compound & space group & case & functional & remark & result & experiment \\
\hline
hexagonal FeSe & P63/mmc & - & DFT-r2SCAN & - & formation enthalpy -0.26 eV per atom & formation enthalpy = -75 kJ/mol (NiAs type, 298 K) \\
TiSi$_{2}$O$_{5}$ & P1, no. 1 & - & r2SCAN+U & the magnetic order is undecided & largest local moment 0.69 μ_B; J$_{s}$ 0.11 T; lowest energy among non-FM spin configurations, referenced to FM 0.0 meV per magnetic atom & - \\
SrCr$_{3}$Ga$_{5}$ & P3m1, no. 156 & - & DFT-r2SCAN & - & ρ 5.91 g/cm3; signed distance to the hull of all other phases (positive above) 63 meV/atom; E$_{coh}$ 3.18 eV per atom; DOS at E$_{F}$ 0.29 per eV per atom & - \\
Rb3Al2(NO2)F10 & Pmm2 & - & DFT-r2SCAN & - & ρ 3.22 g/cm3; signed distance to the hull of all other phases (positive above) 57 meV/atom; E$_{coh}$ 4.41 eV per atom & - \\
NiPd$_{3}$Cu$_{2}$ & P$\bar{3}$m1, no. 164 & double counting: fixed, bands: r2scan, kelvin: 600 & r2SCAN+DMFT at 600 K with a fixed double counting & - & proportion of states on the magnetic ions at the poorer edge of the DMFT band gap, defined as 0 if the gap is absent or set by a broad band 0.00 % & - \\
Cd3Fe9O16 & Cc & - & r2SCAN+U & - & ρ 5.58 g/cm3 & - \\
Ga3MoO6 & P-3m1 & - & r2SCAN+rVV10 & - & largest local moment 1.61 μ_B; J$_{s}$ 0.00 T; lowest energy among non-FM spin configurations, referenced to FM -208 meV per magnetic atom & - \\
Mn$_{2}$Ir & I4/mmm, no. 139 & - & DFT-r2SCAN & - & incompressibility 137 GPa & - \\